An O atom (bonded to 2 In and 2 Ga; 2.62 Å from the defect) at an O vacancy holding one H (charge -1; as H on metal; the missing O was bonded to 2 In and 2 Ga; nearest metals Ga at 1.8 Å, Ga at 2.3 Å, In at 2.5 Å, Zn at 3.4 Å and In at 3.5 Å) in InGaZnO4 (amorphous, quench rate = 270 K/ps) was studied in r2SCAN (remark: not checked against measurements; a learned potential made the glass; the structure isn't a minimum in HSE06; it may ionize in a larger cell; metals trap two of the electrons, and in HSE06 such forms are almost never as stable as charge +1; includes a lasting rearrangement of the glass; without the cell's charged background, about 0.2 eV higher per unit of positive charge; with the core hole its sign may differ), where its O 1s binding energy shift without final-state effects, relative to the O average in the defect-free film equals 0.50 eV and its defect-induced initial-state shift in the O 1s binding energy of the same atom equals 0.21 eV.